{"compound": "BaMoSe3", "space_group": "P63/mmc", "method": "PET-OMat-S (machine-learned potential)", "shear modulus (Hill average) [GPa]": 10.92, "Young's modulus (Hill average) [GPa]": 30.25, "elastic constant C11 [GPa]": 64.18, "elastic constant C12 [GPa]": 33.41, "elastic constant C13 [GPa]": 26.33, "elastic constant C33 [GPa]": 95.97}
{"compound": "tetragonal BaCa₃Mg₄Sb₄H₄", "space_group": "#107", "method": "r2SCAN", "formation energy [eV/atom]": -0.77}
{"compound": "trigonal Ta₂MoSi₂C₅", "space_group": "#156", "system": "P3m1-type order, 21% pairs of dissimilar atoms", "method": "rMS-RPBEl", "remark": "doubtful: it includes the strain energy of another functional's geometry", "formation energy [eV/atom]": 0.17}
{"compound": "tetragonal PbInN", "space_group": "#129", "method": "LDA", "density of states within about 0.2 eV of the Fermi level [states/eV per atom]": 0.402}